{"compound": "β-Si3N4", "space_group": "P63/m", "system": "interstitial C, net spin 0 μB at charge +2 and 1 μB at charge +1", "method": "HISS", "remark": "such values missed their lab check", "FWHM at 0 K of the luminescence from electron capture by a centre of charge +2 [eV]": 0.40}
{"compound": "monoclinic hafnium dioxide", "system": "copper substitutional on hafnium, total spin moment of 1 μB in the -2 charge state and 0 μB in the -3 charge state", "method": "HSE06", "remark": "the host also self-traps holes; such values missed their lab check", "emission FWHM at 0 K for hole capture in charge state -3 [eV]": 0.52}
{"compound": "silicon-I", "system": "substitutional selenium dopant, total spin moment of 0 μB in the +2 charge state and 1 μB in the +1 charge state", "method": "HSE06", "remark": "such values missed their lab check", "FWHM at 0 K of the luminescence from electron capture by a centre of charge +2 [eV]": 0.08, "emission FWHM at 0 K for hole capture in charge state +1 [eV]": 0.08}
{"compound": "ZB gallium(III) arsenide", "system": "platinum substitutional on gallium, total spin moment of 0 μB in the -1 charge state and 1 μB in the -2 charge state", "method": "r2SCAN", "remark": "the spin is unsure; a lower electronic state was found; such values missed their lab check", "emission FWHM at 0 K for hole capture in charge state -2 [eV]": 0.08}
{"compound": "α-quartz SiO2", "space_group": "P3221", "system": "Mg on Si's site, net spin 1 μB at charge -1 and 0 μB at charge -2", "method": "HISS", "remark": "such values missed their lab check", "FWHM at 0 K of the luminescence from electron capture by a centre of charge -1 [eV]": 0.73}
{"compound": "4H-silicon carbide", "system": "vacancy–titanium defect pair (Vac_C–Ti_Si), C_h–Si_k site pair, total magnetization 0 μ_B (q = +2) and 1 μ_B (q = +1)", "method": "HISS", "remark": "such values missed their lab check", "FWHM at 0 K of the luminescence from electron capture by a centre of charge +2 [eV]": 0.37, "emission FWHM at 0 K for hole capture in charge state +1 [eV]": 0.38}
{"compound": "wurtzite gallium(III) nitride", "system": "vacancy–tin defect pair (Vac_Ga–Sn_Ga), total spin moment of 1 μB in the -1 charge state and 0 μB in the -2 charge state", "method": "r2SCAN", "remark": "such values missed their lab check", "emission FWHM at 0 K for hole capture in charge state -2 [eV]": 0.31}
{"compound": "α-Al2O3", "space_group": "R-3c", "system": "P on O's site, net spin 0 μB at charge +3 and 1 μB at charge +2, in a metastable form at charge +3", "method": "r2SCAN", "remark": "it has rearranged away from the named sites; one charge is never the lowest (negative U); such values missed their lab check", "FWHM at 0 K of the luminescence from electron capture by a centre of charge +3 [eV]": 0.77}
{"compound": "m-zirconium oxide", "system": "molybdenum substitutional on zirconium, total spin moment of 0 μB in the +2 charge state and 1 μB in the +1 charge state", "method": "r2SCAN", "remark": "the host also self-traps holes; such values missed their lab check", "emission FWHM at 0 K for hole capture in charge state +1 [eV]": 0.50}
{"compound": "wurtzite aluminum nitride", "space_group": "P63mc, No. 186", "system": "silicon substitutional on nitrogen, total spin moment of 3 μB in the +2 charge state and 2 μB in the +1 charge state", "method": "HISS", "remark": "the spin is unsure; such values missed their lab check", "FWHM at 0 K of the luminescence from electron capture by a centre of charge +2 [eV]": 0.54, "emission FWHM at 0 K for hole capture in charge state +1 [eV]": 0.52}
{"compound": "zincblende SiGe", "system": "manganese substitutional on silicon, atomically ordered alloy, net magnetization 4 μB/cell (q = -1), 5 μB/cell (q = -2)", "method": "DD-r2SCAN", "remark": "such values missed their lab check", "FWHM at 0 K of the luminescence from electron capture by a centre of charge -1 [eV]": 0.08, "emission FWHM at 0 K for hole capture in charge state -2 [eV]": 0.07}
{"compound": "bixbyite indium sesquioxide", "system": "indium vacancy defect, In site, CN = 6 (O), d_avg = 2.18 Å, M = 1 μB (q = -2), 0 μB (q = -3), metastable at q = -2", "method": "HISS", "remark": "one charge is never the lowest (negative U); the host also self-traps holes; such values missed their lab check", "emission FWHM at 0 K for hole capture in charge state -3 [eV]": 0.49}
{"compound": "beta-gallia", "space_group": "C2/m, No. 12", "system": "hydrogen–vacancy defect pair (H_i–Vac_O), O site, CN = 3 (Ga), d_avg = 1.91 Å, M = 1 μB (q = +2), 0 μB (q = +1), metastable at q = +1", "method": "DD-r2SCAN", "remark": "one charge is never the lowest (negative U); the pair isn't bound at some charges; the host also self-traps holes; such values missed their lab check", "emission FWHM at 0 K for hole capture in charge state +1 [eV]": 0.53}
{"compound": "CuAu-I ordered InGaAs2", "space_group": "P-4m2", "system": "In on As's site, net spin 1 μB at charge +1 and 0 μB at charge 0", "method": "HSE06", "remark": "such values missed their lab check", "FWHM at 0 K of the luminescence from electron capture by a centre of charge +1 [eV]": 0.12}